* CuCdAlTe3 [Cm], (010) surface: band alignment (HSE06, as a correction to r²SCAN+rVV10) limiting barrier from InP by HSE06 -0.39 eV, barrier for holes from InP by HSE06 at the most stable face -0.39 eV, barrier for electrons from InP by HSE06 at the most stable face 0.48 eV
* (11-1) GaSr2SbO6 surface [C2/m, monoclinic]: band alignment (HSE06, as a correction to r²SCAN+rVV10) (remark: from the mean of two faces 2.1 eV apart; about 1.0 eV less on a face of like energy) limiting barrier from InP by HSE06 0.40 eV
* (100) orthorhombic CoTbO3 surface: band alignment (HSE06, as a correction to r²SCAN+rVV10) (remark: about 0.3 eV less on a face of like energy; 4f levels left out) limiting barrier from InP by HSE06 -0.01 eV, barrier for electrons from InP by HSE06 at the most stable face -0.01 eV